formula & space group & system & theory & calculated smallest direct gap [eV] & experiment \\
\hline
HfO$_2$ (hafnium oxide) & Pca2$_1$, no. 29 & - & HSEsol & 6.266 & HfO2 (phase not stated): smallest direct gap 5.9 eV \\
ottemannite Sn2S3 & Pnma & +0.75% shear strain between [010] and [001] & DFT-PBE & 0.521 & - \\